DFT results

At the r2SCAN level, the barium–lithium anti-site defect pair in inverse perovskite LiBaF3 (charge: 0) (remark: ends as another defect, in which an exchanged atom lies far from the site that it was given) shows an energy to exchange two nearby atoms of 6.40 eV.
At the RPA+ on r2SCAN's orbitals level, zinc-vacancy-assisted migration of zinc-site gallium in ZnO (wurtzite, -1 charge state) (remark: this method missed its lab check) shows a migration barrier (within the (0 0 1) plane) of 1.53 eV.
At the r2SCAN level, hole self-trapping in Sr2ScGaS5 (Cmc2_1, #36) shows a trapping energy of 0.15 eV, a level above valence band of 0.76 eV and a distortion energy of 0.61 eV.
At the r2SCAN level, the (0001) surface of Ba2Sr3InAl5 (P-6m2) (ending in half a plane of Ba over Al) shows a work function of 2.43 eV.
At the HSE06 level, the (10-11) facet of Sr3ZnPtO6 (R-3c, #167) (top layer Sr, then O, from the bulk band edges) shows an electron affinity of 0.27 eV.
At the r2SCAN level, the (011) facet of Y3Ag2Zn9 (Immm, #71) (top layer a half layer of Zn, then Zn and YAgZn) shows a surface energy of 1.24 J/m2.
According to r2SCAN+rVV10 with HSE06 band edges, interstitial As in In3AlAs4 (P-43m) (remark: further charges may be stable) has a zero phonon line (electron capture at charge +3) of 0.75 eV, a relaxation energy (electron capture at charge +3) of 0.45 eV, a mean phonon energy (electron capture at charge +3) of 13 meV, a lower bound on the Huang Rhys factor (electron capture at charge +3) of 33.9 and a classical barrier to nonradiative capture (electron capture at charge +3) of 0.05 eV.
According to HSE06, the (20-1) facet of Sr2CrMoO6 (C2/m, #12) (top layer a half layer of Cr, then 2 O, from the bulk band edges) has an ionization energy of 3.15 eV.
According to RPA+ on r2SCAN's orbitals, Si_{i} diffusion in ZnS (zinc-blende, neutral) (remark: At the highest saddle the closed shell isn't the lowest electronic state; r2SCAN's gap at that k-point is only 0.32 eV in one structure, and the RPA is unsure at small gaps; this method missed its lab check) has a migration barrier (in all three dimensions) of 0.74 eV.
At the r2SCAN+rVV10 level, LaTe3 (Cmcm, #63) shows an exfoliation energy of 22.0 meV/Å², an exfoliation energy of 53 meV/atom, a layer states at Fermi level of 0.20 per eV per atom, a layer work function of 5.22 eV and a layer thickness between outermost nuclei of 9.54 Å.
At the r2SCAN level, the (100) facet of EuPt4In (F-43m, #216) (top layer 2 Pt, then In) shows a work function of 4.76 eV.
At the r2SCAN+rVV10 level, the (0001) facet of HgCdTeSe (R3m, #160) (top layer Te, then Hg) shows a work function of 5.78 eV.